Computed values

| formula | space group | case | theory | remark | result | observed |
|---|---|---|---|---|---|---|
| NiPtSi2 | P21/m | - | SevenNet-0 (machine-learned potential) | - | K_0 166 GPa | - |
| Au8In2Ge | Immm | (001) surface, 17.7 Å film | TM | doubtful: it includes the strain energy of another functional's geometry | surface energy γ 1.22 J/m² | - |
| Co4Mn | I4/m | (110) slab, t_film = 3.9 Å | HSE12 | - | computed energy gap 0.00 eV | - |
| Hf2Se6Sn | C2/m | - | HSE06+D3 | - | computed energy gap 0.94 eV | - |
| Cu2GeS2Te | Imm2 | P_S, 1 out of 10 | DFT-r2SCAN | - | length of lattice vector a 3.915 angstrom; length of lattice vector b 11.50 angstrom; unit cell dimension c 5.558 angstrom; ⟨d_NN⟩ (dopant site, 4-fold coordination) 2.248 angstrom; change in average atomic volume -0.034 % | - |
| Au3Ca2Ga4In | P-4m2 | - | DFT-PBEsol | - | electronic DOS in a window of about ±0.4 eV centered on the Fermi energy 0.411 states/eV per atom | - |
| lead zirconate (PbZrO3) | Imma | neutral O_i, periodic cell with 30 atoms | DFT-r2SCAN | - | total magnetic moment per cell 2 μ_B; max. atomic spin moment m_s 1.074 μ_B | - |
| Sc2ZrGa2 | P4/mbm | Zn substituting for Ga, 1 in 12 | DFT (LDA) | doubtful: it includes the strain energy of another functional's geometry | substitution energy 0.80 eV | - |
| Ge2Pd6Sb | P-62m | (10-10) slab, t_film = 18.5 Å | DFT-r2SCAN | - | surface energy γ 1.33 J/m² | - |
| AlTi4 | Imma | (100) slab, t_film = 6.6 Å | EAM (force field) | - | surface energy γ 1.14 J/m² | - |
| Mo5Pt4 | I4/mmm | (110) surface, 11.8 Å film | HISS | - | computed energy gap 0.00 eV | - |
| Nb4NiInC2 | P-6m2 | (11-20) surface, 6.2 Å film | DFT-HSE06 | - | electron work function 3.51 eV | - |
| Cu2In3 | P-3m1 | neutral Cu vacancy, 30-atom cell, In-rich | PET-MAD-S 1.6 (machine-learned potential) | - | formation energy -0.19 eV | - |
| TiAlTa2C4 | P2/m | neutral Ta vacancy (site 2 of 2), 32-atom cell | DFT-PBEsol | - | electronic DOS in a window of about ±0.4 eV centered on the Fermi energy 0.246 states/eV per atom | - |
| BiSb4Sc3Se6Te6 | Pm | - | HSE06+D3 | - | formation energy referenced to the R3m phases of Sb2Sc2Se3Te3 and Sb2Bi2Se3Te3 11.38 meV/atom | - |
| Sc8SnSb5 | I-4 | Pb substituting for Sb (site 1 of 2), 1 in 10 | TM | - | electronic DOS in a window of about ±0.4 eV centered on the Fermi energy 0.900 states/eV per atom | - |
| Ge4Pd2Pt | R-3m | (11-20) slab, t_film = 9.8 Å | DFT-PBEsol | - | surface energy γ 1.07 J/m² | - |
| BeS4Zn3 | P-43m | Cd_Zn, 1 out of 12 | evGW0@r²SCAN | - | computed largest spacing between adjacent energy levels near the Fermi level 4.120 eV; computed energy gap between occupied and unoccupied states 4.120 eV | - |
| gadolinium titanate (Gd2Ti2O7) | Fd-3m | Sr_Gd, 1 out of 8 | DFT-HSE06 | - | computed largest spacing between adjacent energy levels near the Fermi level 4.134 eV; computed energy gap between occupied and unoccupied states 0.000 eV; total magnetic moment per cell 48 μ_B; max. atomic spin moment m_s 6.840 μ_B | undoped Gd2Ti2O7 (cubic pyrochlore, Fd-3m): band gap = 3.5 eV |
| hexagonal Fe3Sn | - | Cr_Fe, 1 out of 18 | r²SCAN+rVV10 | - | electronic DOS in a window of about ±0.4 eV centered on the Fermi energy 0.595 states/eV per atom; spin polarisation in the vicinity of the Fermi level -24.45 %; total magnetic moment per cell 46.95 μ_B; max. atomic spin moment m_s 2.786 μ_B | - |
| InS2Te | R-3m | (11-20) slab, t_film = 5.7 Å | HSEsol | - | electron work function 4.53 eV | - |
| Al3InN2P2 | P3m1 | (11-20) slab, t_film = 8.8 Å | SOGGA | - | ionization energy 4.66 eV | - |
| PtZn3 | Pm-3m | Co_Pt, 1 out of 8 | DFT-HSE06 | - | substitution energy 2.42 eV | - |
| Bi2F12Zn | P-1 | ultrathin sheet, 1L | r²SCAN+D3(BJ)+SOC | - | CBM depth below vacuum 7.77 eV | - |
| La2O2Sn3Y4 | I4/mmm | (101) slab, t_film = 9.1 Å | DFT-PBEsol | - | surface energy γ 1.04 J/m² | - |
| AuCsPRb | Amm2 | Ge_P (6-fold site), 1 out of 8 | DFT-HSE06 | doubtful: it includes the strain energy of another functional's geometry | substitution energy 1.34 eV | - |
| Na2BeS2 | C2/c | N substituting for S, 1 in 12 | DFT-PBEsol | doubtful: it relaxed to a cell whose proportions differ from the given one's by over 8% | total magnetic moment per cell 1.003 μ_B; max. atomic spin moment m_s 0.456 μ_B | - |
| disilicon carbide (Si2C) | Cm | B_C (site 1 of 4), 1 out of 12 | DFT-r2SCAN | doubtful | substitution energy -0.74 eV | - |
| Co8Ga | I4/mmm | - | DFT (LDA) | - | electronic DOS in a window of about ±0.4 eV centered on the Fermi energy 1.171 states/eV per atom; spin polarisation in the vicinity of the Fermi level -37.75 %; max. atomic spin moment m_s 1.416 μ_B | - |
| Ge4NbTa2Ti3 | Amm2 | - | DFT-PBEsol | - | V/N 15.9 Å³/atom | - |
| Ti2MoSi2 | P4/mbm | neutral Mo vacancy, 40-atom cell | DFT (LDA) | - | electronic DOS in a window of about ±0.4 eV centered on the Fermi energy 0.546 states/eV per atom | - |
| V2CdCl6 | C2/m | - | rVV10 | not the ground state | total magnetic moment per atom 0.67 μB per atom | - |